DFT results

formula & theory & remark & log10(k_rev/s⁻¹) at 300 °C, per site at unit coverages \\
\hline
the reaction Al(CH3)I* → Al(CH3)* + I* on Mo(110) & harmonic transition-state theory on rev-vdW-DF2 & this method missed its lab check on barriers; an earlier saddle may be higher & 9.9 \\
the reaction SiBr3N(CH3)2* → SiBr2N(CH3)2* + Br* on Si-terminated hexagonal MoSi2(10-11) & harmonic transition-state theory on optB88-vdW//rev-vdW-DF2 & the same calculation in rev-vdW-DF2 missed its lab check on barriers; the surface itself rearranges; the saddle is mainly another motion than the bond's breaking & -3.9 \\